Calculated properties

According to a fit to the RPA's screening (on r2SCAN's bands), BaAg2Cl4 [#97] has a range-separation parameter of 1.29 Å⁻¹.

According to a fit to the RPA's screening (on r2SCAN's bands), CaMg2Cl6 [#162] has a range-separation parameter of 1.30 Å⁻¹.

According to a fit to the RPA's screening (on r2SCAN's bands), BiSbBr6 [R3] has a range-separation parameter of 1.13 Å⁻¹.

According to a fit to the RPA's screening (on r2SCAN's bands), PbMg2I6 [#162] has a range-separation parameter of 1.14 Å⁻¹.

According to a fit to the RPA's screening (on r2SCAN's bands), Ag3AsS4 [#31] has a range-separation parameter of 1.25 Å⁻¹.

According to a fit to the RPA's screening (on r2SCAN's bands), 4H-PbI2 [#186] has a range-separation parameter of 1.11 Å⁻¹.

At the a fit to the RPA's screening (on r2SCAN's bands) level, InCl [#63] shows a range-separation parameter of 1.17 Å⁻¹.

At the a fit to the RPA's screening (on r2SCAN's bands) level, rocksalt CsCl [#225] shows a range-separation parameter of 1.22 Å⁻¹.

At the a fit to the RPA's screening (on r2SCAN's bands) level, BiSCl [#166] shows a range-separation parameter of 1.22 Å⁻¹.

At the a fit to the RPA's screening (on r2SCAN's bands) level, KI [Fm-3m] shows a range-separation parameter of 1.15 Å⁻¹.

At the a fit to the RPA's screening (on r2SCAN's bands) level, LiBe2AlSe4 [Pc] shows a range-separation parameter of 1.22 Å⁻¹.

At the a fit to the RPA's screening (on r2SCAN's bands) level, Cd2OF2 [#164] shows a range-separation parameter of 1.42 Å⁻¹.